{"compound": "CsMnTe2", "space_group": "P-1", "system": "Pb substituting for Mn, 1 in 8", "method": "MS1", "remark": "doubtful: it includes the strain energy of another functional's geometry", "substitutional energy [eV]": 0.96}
{"compound": "PtRuScSn", "space_group": "I-4m2", "system": "neutral antisite Sc on the Sn sublattice (Sc_Sn), 32-atom supercell, elemental reference states", "method": "SevenNet-0 (machine-learned potential)", "formation energy [eV]": -0.91}
{"compound": "Cr4V5Zn(110) slab", "space_group": "P4/mmm", "system": "8.2 Å thick film", "method": "HISS", "remark": "doubtful: it includes the strain energy of another functional's geometry", "surface energy [J/m2]": 3.04}
{"compound": "AuNSr2(11-20) slab", "space_group": "R-3m", "system": "3.8 Å thick film", "method": "vdW-DF2", "CBM depth below vacuum [eV]": 2.60}
{"compound": "RhSi2Y2", "space_group": "C2/m", "method": "DFT-HSE06", "electronic density of states near the Fermi level (within about 0.2 eV) [states/eV per atom]": 0.478}
{"compound": "Mo3Te2Se4", "space_group": "Cm", "method": "r²SCAN+D3(BJ)", "atomic volume [Å³/atom]": 22.2}
{"compound": "Mg3Au2Zn2", "space_group": "Cmmm", "system": "(110) surface, 11.9 Å film", "method": "DFT-r2SCAN", "surface energy [J/m2]": 1.10}
{"compound": "Ga3N2P(11-20) slab", "space_group": "P3m1", "system": "8.5 Å thick film", "method": "r²SCAN+D3(BJ)-ATM", "valence band maximum below the vacuum level [eV]": 5.06}
{"compound": "MoNi2Si2(100) slab", "space_group": "P4/mbm", "system": "16.8 Å thick film", "method": "HISS", "remark": "doubtful: it includes the strain energy of another functional's geometry", "surface energy [J/m2]": 2.80}
{"compound": "Si2GeSn", "space_group": "P2/m", "method": "DFT-r2SCAN", "theoretical E_gap [eV]": 0.00}
{"compound": "O6Pb2RuTa(11-20) slab", "space_group": "R-3", "system": "11.3 Å thick film", "method": "DFT-HSE06", "CBM depth below vacuum [eV]": 4.02}
{"compound": "CrV(110) slab", "space_group": "Imma", "system": "9.4 Å thick film", "method": "MACE-MPA-0 (machine-learned potential)", "surface energy [J/m2]": 3.17}